Calculated properties

HSE12s run on strontium nickel copper arsenide (Sr2NiCuAs2) in P-6m2 (remark: doubtful) finished: DOS near EF (about ±0.4 eV) = 0.213 states/eV per atom
r²SCAN+rVV10 run on 1T-PtSe2 in P-3m1, Ag(Pt) center, 1 of 9 replaced finished: DOS near EF (about ±0.4 eV) = 0.254 states/eV per atom
r²SCAN+rVV10 run on TaCo2Cu in P4/mmm finished: DOS near EF (about ±0.4 eV) = 0.277 states/eV per atom
MS0 run on Ti4CrCN4 in R3m, Pb substituting for Ti (site 2 of 4), 1 in 16 finished: DOS near EF (about ±0.4 eV) = 0.330 states/eV per atom, spin polarisation in the vicinity of the Fermi level = -7.50 %, total magnetic moment per cell = 9.791 μ_B, maximum site-projected spin moment = 2.605 μ_B
DFT (PBEsol) run on ZrPdIn5 in P4/mmm finished: DOS near EF (about ±0.4 eV) = 0.463 states/eV per atom, isotropic shear modulus μ (Hill approximation) = 25.15 GPa, Hill-averaged Young's modulus = 68.75 GPa, second-order elastic constant C11 = 121.9 GPa, second-order elastic constant C12 = 56.71 GPa, second-order elastic constant C13 = 74.51 GPa
rMS-RPBEl run on Ti-Rh compound Ti5Rh3 in Im-3m finished: DOS near EF (about ±0.4 eV) = 1.062 states/eV per atom
r²SCAN+rVV10 run on In3Se2S2 in R3m finished: DOS near EF (about ±0.4 eV) = 0.316 states/eV per atom
DFT (r2SCAN) run on NbSi3C4 in Pm, neutral Si vacancy (site 4 of 6), 32-atom cell finished: DOS near EF (about ±0.4 eV) = 0.126 states/eV per atom
BLYP run on Ta-Mo-Ir-Co compound Ta3MoIr8Co4 in Cm finished: DOS near EF (about ±0.4 eV) = 0.659 states/eV per atom
DFT (PBEsol) run on yttrium zinc telluride (Y6ZnTe2) in P-62m finished: DOS near EF (about ±0.4 eV) = 1.227 states/eV per atom
r²SCAN+SOC run on D022 NbPd3 finished: DOS near EF (about ±0.4 eV) = 0.477 states/eV per atom
BEEF-vdW run on Y-Rh-In compound Y3Rh3In2 in P6_3/mcm finished: DOS near EF (about ±0.4 eV) = 0.667 states/eV per atom
DFT (PBEsol) run on HfTi7N8 in Cmmm, neutral Ti vacancy (site 3 of 4), 32-atom cell finished: DOS near EF (about ±0.4 eV) = 0.358 states/eV per atom
DFT (r2SCAN) run on Ni-Fe compound NiFe in P2/m finished: DOS near EF (about ±0.4 eV) = 0.757 states/eV per atom, spin polarisation in the vicinity of the Fermi level = -62.33 %, maximum site-projected spin moment = 2.967 μ_B; vs lab value: Fe0.5Ni0.5 (alloy, Fm-3m): ordered moment = 2.54 μB (single crystal, for Fe, 300 K, disordered, neutron scattering)
LAK run on magnetite (Fe3O4) in Fd-3m, Pb(Fe) center (4-fold site), doped with 16.7% lead finished: DOS near EF (about ±0.4 eV) = 0.470 states/eV per atom, spin polarisation in the vicinity of the Fermi level = -84.62 %, total magnetic moment per cell = 24.02 μ_B, maximum site-projected spin moment = 4.101 μ_B
r²SCAN+SOC run on HfTi4NbN6 in Pm, Pb substituting for Ti (site 4 of 4), 1 in 8 finished: DOS near EF (about ±0.4 eV) = 0.361 states/eV per atom